- electron-attachment-induced cleavage of vapor-phase TeO2Br2 into neutral TeO2Br and the atomic bromine anion: r²SCAN-D4//ωB97X-D3(BJ) (remark: not checked against measurements) thermochemical threshold energy at 0 K -1.68 eV
- reaction TaBr5* + AlCl3* → AlBrCl3* + TaBr4* on the Al-terminated Al3Ta(110) surface: RPBE//rev-vdW-DF2 (remark: this method puts whole depositions too far uphill) reaction energy (each species adsorbed separately) -0.76 eV
- bare Ru(0001), F atom (bonded to 3 Ru of the surface; one of 3 alike) of reacted SF6 (split into F3S (on Ru) and 3 × F (on Ru)), coverage 0.99 per nm²: r²SCAN ΔSCF on r²SCAN+rVV10 geometries (remark: not checked against measurements; other products may be lower) core-level F 1s binding-energy shift (relative to F bonded to S in gaseous SF6, after adding the adsorbate-free surface's work function) -6.69 eV, initial-state part of the F 1s shift (relative to F bonded to S in gaseous SF6, after adding the adsorbate-free surface's work function) -2.14 eV, final-state (screening) part of the F 1s shift (relative to F bonded to S in gaseous SF6, after adding the adsorbate-free surface's work function) -4.55 eV
- the reaction Ni(iPr-amd)* → Ni(CH3CH(CH3)NC(CH2)NCH(CH3)CH3)* + H* on Ni/Si-terminated NiSi(111), iPr-amd: N,N'-diisopropylacetamidinate: optB88-vdW//rev-vdW-DF2 (remark: this method puts whole depositions too far uphill) reaction energy (each species adsorbed separately) 0.09 eV